Computed values

[PBE0-D3(BJ) on r2SCAN+rVV10 geometries] non-crystalline SiCN hydrogenated to 21 at.% H (cell formula Si46N32C26H28), reaction Si-H + NH3 → Si-NH2 + H2 of one molecule with one Si-H bond, one site selected for low TS energy, d(Si–H) = 1.49 Å, attacked Si with 1 H and 3 N neighbors, leaving H with 1 Si (remark: the glass is a bond-switching model; this glass's gap and easiest reactions may be those of defects; the highest of 2 saddles): theoretical gap of the cell at Γ (at the transition state) = 3.12 eV
[RPBE ΔSCF on r2SCAN+rVV10 geometries] bare Mo(110), O atom (bonded to 3 Mo of the surface) of reacted N2O (split into N2 (on Mo) and O (on Mo)), coverage 0.89 per nm² (remark: not checked against measurements; other products may be lower): core-level O 1s binding-energy shift (relative to O bonded to N in gaseous N2O, after adding the adsorbate-free surface's work function) = -6.91 eV
[RPBE] 6-atom Au cluster on the TiN(111) surface terminated with a monolayer of NH substituting for the next N layer, lowest-energy geometry found, no chemical reaction with the support (remark: the same calculation in r2SCAN+rVV10 missed its lab check; a larger cell may hold a lower, longer shape; an idealized termination): binding energy per atom against isolated adatoms (positive if bound) = 0.61 eV, energy to detach one atom as an isolated adatom = 1.05 eV, energy per atom relative to the bulk metal = 0.72 eV, binding energy per atom against free atoms (positive if bound) = 1.74 eV, energy to split into adsorbed clusters of 4 and 2 atoms = 1.53 eV, energy to split into adsorbed clusters of 3 and 3 atoms = 0.69 eV
[RPBE//r2SCAN+rVV10] Re(0001) with a terrace Cl coverage of 1.0 nm⁻², etch step *ReCl + *Cl → ReCl2(g) (the Re is an adatom, and takes Cl from the terrace), 1.05 nm² supercell (remark: not checked against measurements): reaction energy (to the adsorbed products, before desorption) = 0.31 eV